First-principles data

* C7H7NO6Sr [P-1], N vacancy: DD-RSH-CAM donor level (+/0) above E_v 1.56 eV
* monoclinic K2ZrGe2O7 [#15], Nb substitutional on Zr (Nb_Zr), in the growth that favours it most: r2SCAN with HSE06 band edges formation energy for E_F in the middle of the band gap -0.16 eV
* hexagonal Y2O2S, Gd substitutional on Y (Gd_Y): r2SCAN with HSE06 band edges (remark: 4f levels left out) acceptor level (0/-) above E_v 4.11 eV, acceptor level (0/-) below E_c 0.03 eV
* monoclinic intermetallic Sr8NiZn2 [#12]: r2SCAN+rVV10 nickel electric field gradient (V_zz) -1.72 ×10²¹ V/m², electric field gradient asymmetry η at the nickel nucleus 0.03, magnitude of the Ni quadrupole coupling constant 6.75 MHz, max. NQR freq. (Ni) 3.37 MHz, zinc electric field gradient (V_zz) -3.46 ×10²¹ V/m², electric field gradient asymmetry η at the zinc nucleus 0.71
* cubic Sc2Ir6C (scandium iridium carbide) [#225]: DFT (r2SCAN) iridium electric field gradient (V_zz) -3.57 ×10²¹ V/m², electric field gradient asymmetry η at the iridium nucleus 0.00, magnitude of the Ir quadrupole coupling constant 70.4 MHz, max. NQR freq. (Ir) 35.2 MHz
* monoclinic RbCrVS3 (rubidium chromium vanadium sulfide) [#11]: DFT (r2SCAN) AFM ordering temperature (T_N) 306 K, T_MF 822 K
* tetragonal MgIr4B4 (magnesium iridium boride) [#86], Ir-193 Moessbauer spectrometry: DFT (r2SCAN) QS(Ir) 2.78 mm/s, iridium electric field gradient (V_zz) 17.7 ×10²¹ V/m², electric field gradient asymmetry η at the iridium nucleus 0.33
* HfZrO4 (hafnium zirconium oxide) [#4], antisite Zr on the Hf sublattice (Zr_Hf), in the growth that favours it most: r2SCAN with HSE06 band edges (remark: further charges may be stable) formation energy for E_F in the middle of the band gap -0.01 eV